DFT results

Y₂SbTe (P4/mmm), (110) surface plane | r2SCAN+rVV10 | specific surface energy: 0.66 J/m2
RuSi₃₁ (I4̄3m), (111) surface plane | r2SCAN (remark: may be polar) | specific surface energy: 1.61 J/m2
CdIr₂Zr₂ (Immm), (011) surface plane | r2SCAN | specific surface energy: 1.66 J/m2
GaSrSiH (P3m1), (011̄1) surface plane | r2SCAN+rVV10 (remark: may be polar) | specific surface energy: 1.19 J/m2
AlPa₃ (I4/mmm), (001) surface plane | r2SCAN+rVV10 | specific surface energy: 1.98 J/m2
CeOs2B2 (Fddd), (010) surface | r2SCAN+rVV10 | specific surface energy: 2.45 J/m2
BaIr2Ge2 (I4/mmm), (001) surface | r2SCAN+rVV10 | specific surface energy: 0.96 J/m2
TlLa₃O (Pm3̄m), (100) surface plane | r2SCAN+rVV10 | specific surface energy: 1.05 J/m2